{"formula": "N2O adsorbed on the hydroxylated (10-10) surface of wurtzite ZnO carrying 3.0 terminal OH, 3.0 bridging OH and 3.0 H2O per nm²", "case": "intact molecule, surface coverage 0.75 nm^-2", "xc": "RPBE-D3//r²SCAN+rVV10", "remark": "not checked against measurements", "adsorption energy (negative if bound) [eV]": -0.29}
{"formula": "the gas-phase dissociative electron attachment e⁻ + GaBr3(PMe3) → GaBr2(PMe3)⁻ + Br", "xc": "ωB97M-V//ωB97X-D3(BJ)", "remark": "not checked against measurements", "0 K thermochemical limit for the reaction [eV]": 1.39}
{"formula": "Sc-doped wurtzite AlN with Sc on 41.7% of cation sites", "case": "(0001) film biaxially strained by -1%, one Al28Sc20N48 SQS, P reversal in 48 f.u., lowest path found, path unconstrained", "xc": "HSE06 on r²SCAN+rVV10 geometries", "theoretical band gap (at the transition state) [eV]": 4.23}
{"formula": "indium zinc oxide (amorphous, 1 In per 3 Zn)", "case": "O atom (bonded to 2 In and 3 Zn; 3.86 Å from the defect) at interstitial H (charge +1; as a hydroxyl; nearest metals Zn at 2.5 Å, In at 2.6 Å, Zn at 2.6 Å, Zn at 2.6 Å and Zn at 2.6 Å)", "xc": "r2SCAN", "remark": "not checked against measurements; a learned potential made the glass; without the cell's charged background, about 0.2 eV higher per unit of positive charge; with the core hole its sign may differ", "ΔEB(O 1s, initial state) with respect to the pristine-film O average [eV]": 0.51, "change in the atom's initial-state O 1s binding energy on introducing the defect [eV]": 0.22}
{"formula": "gas-phase reaction Zn(OiPr)2 → Zn(OH)(OiPr) + propene", "xc": "transition-state theory on ωB97M(2)//PBE0-D3(BJ)", "remark": "not checked against measurements", "common logarithm of the unimolecular rate coefficient in the high-pressure limit (s⁻¹), 200 °C": -14.1, "common logarithm of the unimolecular rate coefficient in the high-pressure limit (s⁻¹), 300 °C": -9.2, "common logarithm of the unimolecular rate coefficient in the high-pressure limit (s⁻¹), 400 °C": -5.7}
{"formula": "isolated neutral Ba–Pb atom pair", "case": "lowest state found, E(AB) − E(A) − E(B)", "xc": "scalar-relativistic LDA", "remark": "not checked against measurements; lacks spin-orbit coupling, which matters here", "interaction energy ΔE_int at 1.2 Å [eV]": 165.7, "interaction energy ΔE_int at 1.3 Å [eV]": 112.5, "interaction energy ΔE_int at 1.4 Å [eV]": 77.46, "interaction energy ΔE_int at 1.5 Å [eV]": 53.63, "interaction energy ΔE_int at 1.6 Å [eV]": 37.10, "interaction energy ΔE_int at 1.8 Å [eV]": 17.29}
{"formula": "gaseous MoOCl(NEtMe)", "case": "name: chloro(ethylmethylamido)oxomolybdenum", "xc": "ωB97M-V//ωB97X-D3(BJ)", "remark": "not checked against measurements; a ground state's spin is unsure", "adiabatic ionisation energy [eV]": 7.43, "VEA [eV]": 1.21, "adiabatic electron affinity Eea [eV]": 1.41}
{"formula": "indium zinc oxide (amorphous, 1 In per 5 Zn)", "case": "O atom (bonded to 4 Zn; 3.50 Å from the defect) at an O vacancy (charge 0; the missing O was bonded to 1 In and 3 Zn; nearest metals Zn at 1.6 Å, Zn at 1.7 Å, In at 2.2 Å, Zn at 2.6 Å and Zn at 3.1 Å)", "xc": "r2SCAN", "remark": "not checked against measurements; a learned potential made the glass; with the core hole its sign may differ", "ΔEB(O 1s, initial state) with respect to the pristine-film O average [eV]": 0.69, "change in the atom's initial-state O 1s binding energy on introducing the defect [eV]": 0.31}
{"formula": "the reaction SiICH3* → CH3* + SiI* on Si-terminated TiSi(210) (axes b < c < a)", "xc": "RPBE//rev-vdW-DF2", "remark": "not checked against measurements", "ΔrE for separately adsorbed species [eV]": 0.92}
{"formula": "transition state for the gas-phase reaction of SiCl3(CH2CH2CH3) with Si(NH2)4 to give Si(NH2)3(NHSiCl2(CH2CH2CH3)) and HCl", "case": "singlet path, step 1 of 2; second reactant: a molecular model of an amino group; surface modeled: silicon nitride", "xc": "ωB97X-D3(BJ)", "H–Cl distance (bond formed in the reaction) [Å]": 1.98, "MBO of the H–Cl bond that forms in the reaction": 0.24}
{"formula": "Si0.5Ge0.5(100), with OH on each dimer's Si and H on its Ge, on alternate sides of the row", "case": "recoil ejection of OH from the surface, outward momentum normal to the surface imparted to the entire OH moiety, attached via 1 O–Si bond with its O lying 0.57 Å beneath the topmost atom, 1.22 nm² simulation cell, 0 K", "xc": "r2SCAN", "remark": "Bader's method divides the host's own bonds unreliably", "pre-recoil average Bader net charge of the silicon atoms bonded to it [e]": 1.16}
{"formula": "gas-phase dissociation Hhfac⁺ → CF3C(O)CHC(CF2)OH⁺ + F", "case": "parent molecule: hexafluoroacetylacetone (enol)", "xc": "ωB97M-V//ωB97X-D3(BJ)", "remark": "not checked against measurements", "dissociation energy at 0 K [eV]": 3.16}
{"formula": "amorphous SiO2 with 4.1 OH per nm²", "case": "reaction O-H* + HfCl4 → O-HfCl3* + HCl at a full inhibitor layer of tris(dimethylamino)(methyl)silane (bound by SiMe(NMe2)3 + H* → SiC5H15N2* + C2H7N; 1.4 per nm²), 1.45 nm² cell, gas at 10 Pa", "xc": "transition-state theory on rev-vdW-DF2//r²SCAN+rVV10", "remark": "not checked against measurements; one patch of a glass that a learned potential made; the slab has a lower form; with estimated vibrations", "log10 of the site-normalized net reaction rate in s⁻¹ at 150 °C, with competing channels neglected": -1.9, "log10 of the site-normalized net reaction rate in s⁻¹ at 250 °C, with competing channels neglected": -1.5, "log10 of the site-normalized net reaction rate in s⁻¹ at 350 °C, with competing channels neglected": -1.3}
{"formula": "amorphous HfO2 with a surface OH density of 6.7 nm⁻²", "case": "F atom (bonded to Mo; one of 5 alike) of intact adsorbed MoF6, surface coverage 0.84 nm⁻²", "xc": "r²SCAN on r²SCAN+rVV10 geometries", "remark": "one small patch, and a learned potential made the glass; partly dissociated, with a bond stretched by over 18%; a bond of the surface opens", "ground-state q_Bader(F) [e]": -0.61, "final-state Bader charge of F, including the core-hole charge [e]": 0.04, "number of electrons gained by the adsorbate on core-hole formation from Bader analysis, which overestimates the charge transfer": 0.23, "range of initial-state F 1s core-level shifts among like atoms (max − min) [eV]": 0.61}
{"formula": "amorphous form of InGaZnO4", "case": "H atom (neighbours Zn at 1.69 Å (which has 4 O), In at 1.85 Å (5 O); nearest O at 2.54 and 2.55 Å) at interstitial H (charge -1; as H on metal; nearest metals Zn at 1.7 Å, In at 1.8 Å, Ga at 2.9 Å, Zn at 3.0 Å and In at 3.2 Å)", "xc": "r2SCAN", "remark": "such values missed their lab check, which had only other elements; a learned potential made the glass; usually not the lowest form at this charge; includes a lasting rearrangement of the glass", "²H QCC (C_Q) [MHz]": 0.075, "asymmetry parameter η of the electric field gradient tensor": 0.14}
{"formula": "CH3CCH3 adsorbed on the TiSi2 (131) facet terminated by silicon and titanium (C54 structure, a axis shortest, c axis longest)", "xc": "optB88-vdW//rev-vdW-DF2", "remark": "the same calculation in rev-vdW-DF2 missed its lab check", "formation energy relative to CH4(g) and H2(g) [eV]": 1.64}
{"formula": "3C-SiC", "sg": "F-43m", "case": "Sb on C's site, charge +1, no free-carrier scattering, 1e20 defects/cm³", "xc": "HSE06 (partly with r²SCAN force constants) + T-matrix and Boltzmann transport", "remark": "the same calculation in r2SCAN missed its lab check on dopants that give free carriers; the defect's scattering is probably a little low", "avg. phonon-defect relaxation rate 1/τ_def (f = 2 THz) [ns⁻¹]": 1.8, "avg. phonon-defect relaxation rate 1/τ_def (f = 3 THz) [ns⁻¹]": 24, "avg. phonon-defect relaxation rate 1/τ_def (f = 4 THz) [ns⁻¹]": 640, "avg. phonon-defect relaxation rate 1/τ_def (f = 6 THz) [ns⁻¹]": 84, "avg. phonon-defect relaxation rate 1/τ_def (f = 8 THz) [ns⁻¹]": 120, "avg. phonon-defect relaxation rate 1/τ_def (f = 12 THz) [ns⁻¹]": 110}
{"formula": "CH3N(C)CH3(ads) → CH3N(C)CH2(ads) + H(ads) on the Rh(111) surface", "xc": "optB88-vdW//rev-vdW-DF2", "remark": "the same calculation in rev-vdW-DF2 missed its lab check", "barrier height from the adsorbed reactant to the transition state [eV]": 1.30}
{"formula": "Si", "case": "H_i-V_Si pair, charge 0, spin 1/2, about Cs symmetry, nucleus: Si with 4 Si at 2.34 to 2.38 Å, 5.95 Å from the atom with the most spin, mean of 2 alike", "xc": "HSE06", "remark": "the isotropic part lacks core polarization", "smallest-magnitude principal value of the ²⁹Si hyperfine tensor [MHz]": -12.3, "median-magnitude eigenvalue of A(²⁹Si) [MHz]": -12.5, "²⁹Si HF tensor principal value Aii (largest in magnitude) [MHz]": -21.3}
{"formula": "adsorbate-free Ir (111) facet", "case": "C atom (bonded to H and 2 C, and to Ir of the surface; one of 6 alike) of intact adsorbed benzene, surface coverage 0.98 nm⁻²", "xc": "r²SCAN ΔSCF on r²SCAN+rVV10 geometries", "remark": "its lab check passed, but had no case like this", "C 1s binding energy (referenced to the Fermi level, calibrated to one measured line) [eV]": 284.25}
{"formula": "undercoordinated Si atom with three Si neighbours near the interface of a La-doped HfO2/SiO2 stack on Si(001)", "case": "0.7 Å deep in Si, interface 4, bottom Si(001)/SiO2 interface", "xc": "HSE06", "remark": "one site in one model; this method missed its lab check", "isotropic HFCC (29Si) of the atom with the largest spin population, charge state 0 [MHz]": -291.7}
{"formula": "clean MgO(100) slab", "case": "O atom (bonded to C, and to Mg of the surface) of intact adsorbed HCOOH, surface coverage 0.71 nm⁻²", "xc": "r²SCAN+rVV10", "remark": "at best metastable, as a reacted form is lower", "O-C bond distance [Å]": 1.28, "O–Mg bond length to the surface [Å]": 2.03, "height h above the top non-H atom of the adsorbate-free slab [Å]": 2.0}
{"formula": "Mn adatom on bare TiN(100)", "case": "unreacted with the surface", "xc": "RPBE", "remark": "the same calculation in r2SCAN+rVV10 missed its lab check", "atomic binding energy to the surface, referenced to the atom in vacuum (positive if bound) [eV]": 1.02}
{"formula": "monoclinic HfO2 (P21/c) alloyed with Ce at 6.25% of the metal sites", "case": "epitaxial constraint: polar phase (001), biaxial strain +3%, orientation of lowest energy for this phase, 1 SQS, Hf30Ce2O64", "xc": "r²SCAN+rVV10", "lattice angle β [deg]": 99.4, "V per cation [Å3]": 35.37, "mean in-plane stress (tensile positive) [GPa]": 3.9}